With r²SCAN, we obtain for YIr4In in F-43m a mean Bader effective charge QB of Y of 1.76 e, a mean Bader effective charge QB of Ir of -0.65 e and a mean Bader effective charge QB of In of 0.82 e. Calculations on Sc2CrGaC in P4/mmm with r²SCAN yield a mean Bader effective charge QB of Sc of 1.58 e, a mean Bader effective charge QB of Cr of 0.57 e, a mean Bader effective charge QB of Ga of -1.58 e and a mean Bader effective charge QB of C of -2.14 e.